{"formula": "adsorbate layer of NO on RuAl(100) with Al termination", "case": "surface cell area 1.07 nm²", "xc": "rev-vdW-DF2", "remark": "at best metastable in rev-vdW-DF2", "work function (3.7 per nm²) [eV]": 4.83, "mean Bader charge per adsorbate (3.7 per nm²) [e]": -2.40, "work function (7.4 per nm²) [eV]": 5.58, "mean Bader charge per adsorbate (7.4 per nm²) [e]": -2.33, "work function (8.4 per nm²) [eV]": 5.74, "mean Bader charge per adsorbate (8.4 per nm²) [e]": -2.33}
{"formula": "hexagonal Ru", "sg": "P63/mmc, #194", "case": "freestanding [0001]-oriented nanowire, 0.99 nm in diameter,, 24 atoms in one repeat length", "xc": "PBEsol on rescaled r2SCAN geometries", "remark": "this method missed its lab check on elements' work functions", "work function [eV]": 4.59}
{"formula": "Ni(100) + 8.3 N/nm² (adsorbed on the bare surface)", "case": "0.96 nm² surface cell", "xc": "rev-vdW-DF2//r2SCAN+rVV10", "remark": "its electronic state is in doubt; r2SCAN+rVV10 missed its lab check on level shifts", "work function [eV]": 5.46, "change in work function from the unmodified surface [eV]": 0.27}
{"formula": "an adlayer of PF3 on Pt(111)", "case": "1.29 nm² cell", "xc": "rev-vdW-DF2", "remark": "a forced packing, past saturation", "work function (6.2 per nm²) [eV]": 5.96, "mean Bader charge per adsorbate (6.2 per nm²) [e]": 0.21, "work function (7.0 per nm²) [eV]": 5.88, "mean Bader charge per adsorbate (7.0 per nm²) [e]": 0.20}